Compound & System & Functional & Remark & Result \\
\hline
gas-phase reaction SiH3(NSi2H6) + H2O → SiH3(OH) + disilazane & NSi2H6: disilylamido & transition-state theory on ωB97M-V//PBE0-D3(BJ) & not checked against measurements; the barrier from the reactants' complex may be much higher & log10 of the rate per molecule in s⁻¹ under 100 Pa of the co-reactant (200 °C) -9.6; log10 of the rate per molecule in s⁻¹ under 100 Pa of the co-reactant (300 °C) -7.4; log10 of the rate per molecule in s⁻¹ under 100 Pa of the co-reactant (400 °C) -5.9 \\
the gas-phase reaction WO2I2 + H2 → WO2HI + HI & - & transition-state theory on CCSD(T)//PBE0-D3(BJ) & not checked against measurements & log10 of the rate per molecule in s⁻¹ under 100 Pa of the co-reactant (200 °C) -12.7; log10 of the rate per molecule in s⁻¹ under 100 Pa of the co-reactant (300 °C) -9.8; log10 of the rate per molecule in s⁻¹ under 100 Pa of the co-reactant (400 °C) -7.7 \\
gas-phase reaction ZrMe4 + NH3 → ZrMe3(NH2) + CH4 & - & transition-state theory on ωB97M-V//PBE0-D3(BJ) & not checked against measurements; the barrier from the reactants' complex may be much higher & log10 of the rate per molecule in s⁻¹ under 100 Pa of the co-reactant (200 °C) -0.7; log10 of the rate per molecule in s⁻¹ under 100 Pa of the co-reactant (300 °C) 0.0; log10 of the rate per molecule in s⁻¹ under 100 Pa of the co-reactant (400 °C) 0.6 \\
gas-phase reaction TaCl5 + HF → TaFCl4 + HCl & - & transition-state theory on CCSD(T)//PBE0-D3(BJ) & not checked against measurements; the reactants first form a complex; the barrier from the reactants' complex may be much higher & log10 of the rate per molecule in s⁻¹ under 100 Pa of the co-reactant (200 °C) 2.8; log10 of the rate per molecule in s⁻¹ under 100 Pa of the co-reactant (300 °C) 2.9; log10 of the rate per molecule in s⁻¹ under 100 Pa of the co-reactant (400 °C) 2.9 \\
gas-phase reaction InMe3 + H2S → InMe2(SH) + CH4 & - & transition-state theory on r²SCAN-D4//PBE0-D3(BJ) & not checked against measurements; the barrier from the reactants' complex may be much higher & log10 of the rate per molecule in s⁻¹ under 100 Pa of the co-reactant (200 °C) 0.7; log10 of the rate per molecule in s⁻¹ under 100 Pa of the co-reactant (300 °C) 1.0; log10 of the rate per molecule in s⁻¹ under 100 Pa of the co-reactant (400 °C) 1.3 \\
gas-phase reaction SiHMe3 + H2O → SiMe3(OH) + H2 & - & transition-state theory on CCSD(T)//PBE0-D3(BJ) & not checked against measurements; the barrier from the reactants' complex may be much higher & log10 of the rate per molecule in s⁻¹ under 100 Pa of the co-reactant (200 °C) -15.4; log10 of the rate per molecule in s⁻¹ under 100 Pa of the co-reactant (300 °C) -12.2; log10 of the rate per molecule in s⁻¹ under 100 Pa of the co-reactant (400 °C) -10.0 \\
the gas-phase reaction SiMe3(OEt) + NH3 → SiMe3(NH2) + EtOH & - & transition-state theory on ωB97M-V//PBE0-D3(BJ) & not checked against measurements; the barrier from the reactants' complex may be much higher & log10 of the rate per molecule in s⁻¹ under 100 Pa of the co-reactant (200 °C) -14.1; log10 of the rate per molecule in s⁻¹ under 100 Pa of the co-reactant (300 °C) -11.3; log10 of the rate per molecule in s⁻¹ under 100 Pa of the co-reactant (400 °C) -9.3 \\
gas-phase reaction Te(NMe2)2 + NH3 → Te(NH2)(NMe2) + HNMe2 & - & transition-state theory on ωB97M(2)//PBE0-D3(BJ) & not checked against measurements; the barrier from the reactants' complex may be much higher & log10 of the rate per molecule in s⁻¹ under 100 Pa of the co-reactant (200 °C) -6.8; log10 of the rate per molecule in s⁻¹ under 100 Pa of the co-reactant (300 °C) -5.2; log10 of the rate per molecule in s⁻¹ under 100 Pa of the co-reactant (400 °C) -4.0 \\
gas-phase reaction IrF6 + NH3 → IrF5(NH2) + HF & - & transition-state theory on ωB97M(2)//PBE0-D3(BJ) & not checked against measurements; the barrier from the reactants' complex may be much higher & log10 of the rate per molecule in s⁻¹ under 100 Pa of the co-reactant (200 °C) -5.2; log10 of the rate per molecule in s⁻¹ under 100 Pa of the co-reactant (300 °C) -3.4; log10 of the rate per molecule in s⁻¹ under 100 Pa of the co-reactant (400 °C) -2.1 \\
the gas-phase reaction P(OMe)3 + H2O → P(OH)(OMe)2 + MeOH & - & transition-state theory on r²SCAN-D4//PBE0-D3(BJ) & not checked against measurements; the barrier from the reactants' complex may be much higher & log10 of the rate per molecule in s⁻¹ under 100 Pa of the co-reactant (200 °C) -13.7; log10 of the rate per molecule in s⁻¹ under 100 Pa of the co-reactant (300 °C) -10.9; log10 of the rate per molecule in s⁻¹ under 100 Pa of the co-reactant (400 °C) -9.0 \\
the gas-phase reaction Si(OMe)4 + H2O → Si(OH)(OMe)3 + MeOH & - & transition-state theory on ωB97M(2)//PBE0-D3(BJ) & not checked against measurements; the barrier from the reactants' complex may be much higher & log10 of the rate per molecule in s⁻¹ under 100 Pa of the co-reactant (200 °C) -8.7; log10 of the rate per molecule in s⁻¹ under 100 Pa of the co-reactant (300 °C) -6.8; log10 of the rate per molecule in s⁻¹ under 100 Pa of the co-reactant (400 °C) -5.4 \\
gas-phase reaction SiH3Cl + HF → SiH3F + HCl & - & transition-state theory on r²SCAN-D4//PBE0-D3(BJ) & not checked against measurements; the barrier from the reactants' complex may be much higher & log10 of the rate per molecule in s⁻¹ under 100 Pa of the co-reactant (200 °C) -6.6; log10 of the rate per molecule in s⁻¹ under 100 Pa of the co-reactant (300 °C) -4.8; log10 of the rate per molecule in s⁻¹ under 100 Pa of the co-reactant (400 °C) -3.5 \\
gas-phase reaction RhCp(chd) + H2 → RhH(chd) + CpH & chd: 1,3-cyclohexadiene & transition-state theory on r²SCAN-D4//PBE0-D3(BJ) & not checked against measurements; the saddle lies below the separated products; oxidative addition wasn't searched & log10 of the rate per molecule in s⁻¹ under 100 Pa of the co-reactant (200 °C) -16.0; log10 of the rate per molecule in s⁻¹ under 100 Pa of the co-reactant (300 °C) -11.4; log10 of the rate per molecule in s⁻¹ under 100 Pa of the co-reactant (400 °C) -8.2 \\
gas-phase reaction PH2(tBu) + NH3 → PH(tBu)(NH2) + H2 & - & transition-state theory on ωB97M-V//PBE0-D3(BJ) & not checked against measurements; the barrier from the reactants' complex may be much higher & log10 of the rate per molecule in s⁻¹ under 100 Pa of the co-reactant (200 °C) -25.5; log10 of the rate per molecule in s⁻¹ under 100 Pa of the co-reactant (300 °C) -20.7; log10 of the rate per molecule in s⁻¹ under 100 Pa of the co-reactant (400 °C) -17.3 \\
gas-phase reaction Ga(OtBu)3 + HF → GaF(OtBu)2 + tBuOH & - & transition-state theory on ωB97M-V & not checked against measurements; the saddle lies below the separated products; the reactants first form a complex; the barrier from the reactants' complex may be much higher & log10 of the rate per molecule in s⁻¹ under 100 Pa of the co-reactant (400 °C) 6.8 \\
the gas-phase reaction Nb(NEtMe)5 + NH3 → Nb(NH2)(NEtMe)4 + HNEtMe & - & transition-state theory on PBE0-D3(BJ) & not checked against measurements; the barrier from the reactants' complex may be much higher & log10 of the rate per molecule in s⁻¹ under 100 Pa of the co-reactant (200 °C) -2.0; log10 of the rate per molecule in s⁻¹ under 100 Pa of the co-reactant (300 °C) -1.3; log10 of the rate per molecule in s⁻¹ under 100 Pa of the co-reactant (400 °C) -0.8 \\